Simulation summary

Within r²SCAN, carbon substituting for silicon with added fluorine close to the interface of SiO2 with the (0001) and (000-1) faces of 4H-SiC (interface 1 (SiO2 on the silicon face, (0001), of 4H-SiC), 0.8 Å into the 4H-SiC) (remark: one site in one model; the same calculation in HSE06 missed its lab check) is found to have a transition level above valence band of 4H-SiC (+1/0) of 0.92 eV.